Calculated properties

F-43m InSb host with silicon incorporated at 6.25% of the antimony lattice positions (9.0×10²⁰ cm⁻³), ordered array of neutral impurities with -43m local symmetry, at the pure host's r2SCAN+rVV10 lattice parameters by DFT (r2SCAN) (remark: not checked against measurements) -> mean Si nearest-neighbour bond length 2.602 Å, distance of Si from the ideal lattice position 0.00 Å, mean undoped-host bond length at the substitution site 2.824 Å